First-principles data

ordered Hf₀.₅Ti₀.₅S₂ (space group C2/m, no. 12), valence-band holes
functional: r²SCAN + SOC
remark: The undoped crystal's own electrons and holes change the coefficient by 10 μV/K or more up to 10¹⁸ per cm³ at 600 K and up to 10¹⁹ at 900 K, and the second set's often at heavier doping and lower temperature too. Those values hang on the gap, and on giving electrons and holes the same relaxation time. r2SCAN usually makes a gap too narrow. HSE06 gives these bands a gap of 1.09 eV
Seebeck coefficient at 900 K (doping 1e+18 per cm³): 97 μV/K
Seebeck coefficient at 900 K (doping 1e+19 per cm³): 232 μV/K
Seebeck coefficient at 900 K (doping 1e+20 per cm³): 305 μV/K
Seebeck coefficient at 900 K (doping 1e+21 per cm³): 134 μV/K

Ca2MgBiSb (space group Cmc21), electrons
functional: HSE06 + SOC
Seebeck coefficient at 900 K (doping 1e+18 per cm³): -77 μV/K
Seebeck coefficient at 900 K (doping 1e+19 per cm³): -270 μV/K
Seebeck coefficient at 900 K (doping 1e+20 per cm³): -149 μV/K

Ca₃Al₂Si₂ (space group Immm, no. 71), n-type conduction
functional: r²SCAN + SOC
remark: The undoped crystal's own electrons and holes change the coefficient by 10 μV/K or more up to 10²¹ per cm³ at 300 K, up to 10²¹ at 600 K and up to 10²¹ at 900 K, and the second set's often at heavier doping and lower temperature too. Those values, of which some even have their sign reversed, hang on the overlap, and on giving electrons and holes the same relaxation time. r2SCAN can close a real gap. HSE06 gives these bands no gap
Seebeck coefficient at 900 K (doping 1e+18 per cm³): -4 μV/K
Seebeck coefficient at 900 K (doping 1e+19 per cm³): -4 μV/K
Seebeck coefficient at 900 K (doping 1e+20 per cm³): -4 μV/K
Seebeck coefficient at 900 K (doping 1e+21 per cm³): -3 μV/K

NH₄In(HPO₃)₂ (space group P6₃mc, no. 186), n-type conduction
functional: r²SCAN + SOC
Seebeck coefficient at 900 K (doping 1e+18 per cm³): -624 μV/K
Seebeck coefficient at 900 K (doping 1e+19 per cm³): -426 μV/K
Seebeck coefficient at 900 K (doping 1e+20 per cm³): -235 μV/K
Seebeck coefficient at 900 K (doping 1e+21 per cm³): -73 μV/K

cubic GeTe (space group Fm3̄m, no. 225), n-type conduction
functional: HSE06 + SOC
Seebeck coefficient at 900 K (doping 1e+18 per cm³): 66 μV/K
Seebeck coefficient at 900 K (doping 1e+19 per cm³): -95 μV/K
Seebeck coefficient at 900 K (doping 1e+20 per cm³): -284 μV/K
Seebeck coefficient at 900 K (doping 1e+21 per cm³): -157 μV/K

CdCl₂ (space group R3̄m, no. 166), valence-band holes
functional: HSE06 + SOC
Seebeck coefficient at 900 K (doping 1e+18 per cm³): 895 μV/K
Seebeck coefficient at 900 K (doping 1e+19 per cm³): 696 μV/K
Seebeck coefficient at 900 K (doping 1e+20 per cm³): 498 μV/K
Seebeck coefficient at 900 K (doping 1e+21 per cm³): 300 μV/K

Ba2ZrTiO6 (space group Fm-3m), holes
functional: HSE06 + SOC
Seebeck coefficient at 900 K (doping 1e+18 per cm³): 850 μV/K
Seebeck coefficient at 900 K (doping 1e+19 per cm³): 651 μV/K
Seebeck coefficient at 900 K (doping 1e+20 per cm³): 453 μV/K
Seebeck coefficient at 900 K (doping 1e+21 per cm³): 255 μV/K

ZnGa₂Se₄ (space group P4̄2m, no. 111), valence-band holes
functional: r²SCAN + SOC
Seebeck coefficient at 900 K (doping 1e+18 per cm³): 749 μV/K
Seebeck coefficient at 900 K (doping 1e+19 per cm³): 551 μV/K
Seebeck coefficient at 900 K (doping 1e+20 per cm³): 355 μV/K
Seebeck coefficient at 900 K (doping 1e+21 per cm³): 177 μV/K

cubic ZrO₂, valence-band holes
functional: HSE06 + SOC
Seebeck coefficient at 900 K (doping 1e+18 per cm³): 773 μV/K
Seebeck coefficient at 900 K (doping 1e+19 per cm³): 575 μV/K
Seebeck coefficient at 900 K (doping 1e+20 per cm³): 378 μV/K
Seebeck coefficient at 900 K (doping 1e+21 per cm³): 191 μV/K

ordered Ga₀.₈Al₀.₂Sb (space group R3m, no. 160), n-type conduction
functional: HSE06 + SOC
Seebeck coefficient at 900 K (doping 1e+18 per cm³): -519 μV/K
Seebeck coefficient at 900 K (doping 1e+19 per cm³): -352 μV/K
Seebeck coefficient at 900 K (doping 1e+20 per cm³): -193 μV/K

Sc₂Ti₂O₇ (space group C2/m, no. 12), n-type conduction
functional: r²SCAN + SOC
Seebeck coefficient at 900 K (doping 1e+18 per cm³): -850 μV/K
Seebeck coefficient at 900 K (doping 1e+19 per cm³): -652 μV/K
Seebeck coefficient at 900 K (doping 1e+20 per cm³): -454 μV/K
Seebeck coefficient at 900 K (doping 1e+21 per cm³): -256 μV/K

CaHfSiO₅ (space group C2/c, no. 15), n-type conduction
functional: HSE06 + SOC
Seebeck coefficient at 900 K (doping 1e+18 per cm³): -635 μV/K
Seebeck coefficient at 900 K (doping 1e+19 per cm³): -438 μV/K
Seebeck coefficient at 900 K (doping 1e+20 per cm³): -254 μV/K
Seebeck coefficient at 900 K (doping 1e+21 per cm³): -111 μV/K